First-principles data

Cd₂TlCsCl₆ (space group P2₁/m), without spin polarization by DFT (r2SCAN) -> ρ_calc 4.35 g/cc, cohesive energy E_c 2.81 eV per atom
monoclinic MnSb₂S₄ (space group C2/m) by r2SCAN+rVV10 -> ρ_calc 4.31 g/cc, E_hull (compound itself excluded from the hull) 2 meV atom⁻¹, cohesive energy E_c 3.59 eV per atom [measured: MnSb2S4 (Pnma): density 4.512 g/cm³ (single crystal, 295 K, X-ray density, single-crystal X-ray diffraction)]
NaHP₂O₆ (space group C2) by DFT (r2SCAN) -> ρ_calc 2.31 g/cc, cohesive energy E_c 4.84 eV per atom
layered perovskite TiLaKO₄ by DFT (r2SCAN) -> ρ_calc 4.85 g/cc, E_hull (compound itself excluded from the hull) -23 meV atom⁻¹, cohesive energy E_c 6.24 eV per atom
ZrAgCsTe₃ (space group Cmcm) by r2SCAN+rVV10 -> ρ_calc 5.98 g/cc, E_hull (compound itself excluded from the hull) 20 meV atom⁻¹, cohesive energy E_c 3.85 eV per atom
InNbP₂O₈ (space group C2/m) by DFT (r2SCAN) -> ρ_calc 3.50 g/cc, E_hull (compound itself excluded from the hull) 78 meV atom⁻¹, cohesive energy E_c 5.55 eV per atom
Ni₃Li₂O₆ (space group C2/m) by r2SCAN+U -> ρ_calc 4.79 g/cc, E_hull (compound itself excluded from the hull) 35 meV atom⁻¹
Ga₂YGe₂ (space group R3̄m) by DFT (r2SCAN) -> ρ_calc 5.76 g/cc, E_hull (compound itself excluded from the hull) 29 meV atom⁻¹, cohesive energy E_c 3.95 eV per atom, DOS(E_F) 0.22 per eV per atom
BiGa(BO3)2 (space group R-3) by DFT (r2SCAN) -> ρ_calc 6.21 g/cc, E_hull (compound itself excluded from the hull) 10 meV atom⁻¹, cohesive energy E_c 5.62 eV per atom
FeAg₂O₃ (space group C2/m) by r2SCAN+U -> ρ_calc 6.78 g/cc, E_hull (compound itself excluded from the hull) 40 meV atom⁻¹
NbSiSb (space group P4/nmm) by r2SCAN+rVV10 -> ρ_calc 7.41 g/cc, E_hull (compound itself excluded from the hull) -40 meV atom⁻¹, cohesive energy E_c 5.29 eV per atom, DOS(E_F) 0.16 per eV per atom
Rh₂ErSi (space group I4₁/amd), without spin polarization by DFT (PBE) -> ρ_calc 9.46 g/cc, DOS(E_F) 0.41 per eV per atom
Li₃Si (space group P6₃/mmc) by DFT (r2SCAN) -> ρ_calc 1.21 g/cc, E_hull (compound itself excluded from the hull) 124 meV atom⁻¹, cohesive energy E_c 2.50 eV per atom, DOS(E_F) 0.50 per eV per atom
ZnHgZr (space group P6₃/mmc) by DFT (PBEsol) -> ρ_calc 10.74 g/cc, DOS(E_F) 0.75 per eV per atom
CrAlHgF₅ (space group C2/c) by r2SCAN+U -> ρ_calc 4.58 g/cc
Li₁₄N₅ (space group R3̄m) by DFT (r2SCAN) -> ρ_calc 1.69 g/cc, E_hull (compound itself excluded from the hull) 51 meV atom⁻¹, cohesive energy E_c 2.81 eV per atom, DOS(E_F) 0.19 per eV per atom
ScAgP₂S₆ (space group P3̄1c) by r2SCAN+rVV10 -> ρ_calc 3.18 g/cc, E_hull (compound itself excluded from the hull) -38 meV atom⁻¹, cohesive energy E_c 4.08 eV per atom
Sc2Ni6B (space group Fm-3m) by DFT (r2SCAN) -> ρ_calc 7.10 g/cc, E_hull (compound itself excluded from the hull) -16 meV atom⁻¹, cohesive energy E_c 5.17 eV per atom, DOS(E_F) 0.53 per eV per atom
CuCaSr (space group Fmmm) by DFT (PBE) -> ρ_calc 3.29 g/cc, E_hull (compound itself excluded from the hull) 84 meV atom⁻¹, cohesive energy E_c 2.37 eV per atom, DOS(E_F) 0.81 per eV per atom
strontium disilicide (space group P3̄m1) by DFT (PBE) -> ρ_calc 3.37 g/cc, E_hull (compound itself excluded from the hull) 4 meV atom⁻¹, cohesive energy E_c 3.94 eV per atom, DOS(E_F) 0.205 per eV per atom [measured: SrSi2 (P4332): density 3.401 g/cm³ (X-ray)]
EuRbS₂ (space group R3̄m) by r2SCAN+rVV10 -> ρ_calc 4.39 g/cc, cohesive energy E_c 4.20 eV per atom, DOS(E_F) 0.66 per eV per atom
K2Ca3Ge8 (space group P1) by DFT (r2SCAN) -> ρ_calc 3.55 g/cc, cohesive energy E_c 3.39 eV per atom
PdNiK₂F₆ (space group P4/mbm) by r2SCAN+U -> ρ_calc 4.24 g/cc, E_hull (compound itself excluded from the hull) 7 meV atom⁻¹
As (space group Cmce) by DFT (r2SCAN) -> ρ_calc 5.05 g/cc, E_hull (compound itself excluded from the hull) 0 meV atom⁻¹, cohesive energy E_c 2.87 eV per atom [measured: density 5.577 g/cm³ (arsenolamprite, X-ray density); As (R-3m): cohesive energy 3 eV per atom (0 K)]
Be₃SiB₂ (space group I4̄2d) by DFT (PBE) -> ρ_calc 2.46 g/cc, E_hull (compound itself excluded from the hull) -28 meV atom⁻¹, cohesive energy E_c 4.76 eV per atom
CrHgF₆ (space group R3̄) by DFT (PBE) -> ρ_calc 5.07 g/cc, E_hull (compound itself excluded from the hull) -27 meV atom⁻¹, cohesive energy E_c 3.47 eV per atom
CuLa₂I₂ (space group R3̄m) by r2SCAN+D3 -> ρ_calc 5.54 g/cc, E_hull (compound itself excluded from the hull) 134 meV atom⁻¹, DOS(E_F) 0.70 per eV per atom
Zn₃Lu (space group Pnma) by DFT (r2SCAN) -> ρ_calc 8.98 g/cc, E_hull (compound itself excluded from the hull) -10 meV atom⁻¹, cohesive energy E_c 2.56 eV per atom, DOS(E_F) 0.38 per eV per atom
caesium lithium tungstate (space group P2/c) by DFT (r2SCAN) -> ρ_calc 5.85 g/cc, E_hull (compound itself excluded from the hull) 80 meV atom⁻¹, cohesive energy E_c 5.43 eV per atom
Li₅BrCl₄ (space group R3̄m) by DFT (PBE) -> ρ_calc 2.39 g/cc, E_hull (compound itself excluded from the hull) 33 meV atom⁻¹, cohesive energy E_c 3.30 eV per atom
RhOsSc₂ (space group Fm3̄m) by DFT (r2SCAN) -> ρ_calc 9.67 g/cc, cohesive energy E_c 6.15 eV per atom, DOS(E_F) 0.48 per eV per atom
hexagonal samarium orthophosphate by DFT (r2SCAN) -> ρ_calc 4.52 g/cc, E_hull (compound itself excluded from the hull) 28 meV atom⁻¹